{"formula": "nitrogen on the oxygen site with added fluorine near the interface of a-Al₂O₃ on a-InGaZnO₄", "case": "within non-crystalline InGaZnO₄, 2.5 Å from interface no. 1", "xc": "HSE", "remark": "one site in one model; a metastable level; the glass itself may hold the carrier; includes a wider rearrangement of the stack; an unsure charge correction; this method missed its lab check", "transition level above valence band of amorphous InGaZnO4 (+4/+3) [eV]": 2.61}
{"formula": "nitrogen on the oxygen site near the interface of a-SiO₂ on a-InGaZnO₄", "case": "within non-crystalline InGaZnO₄, 3.0 Å from interface no. 1", "xc": "TASK", "remark": "one site in one model; one charge is only metastable; includes a wider rearrangement of the stack; an unsure charge correction; its depth differs with its charge; the same calculation in HSE06 missed its lab check", "transition level above valence band of amorphous InGaZnO4 (+6/+5) [eV]": -2.08}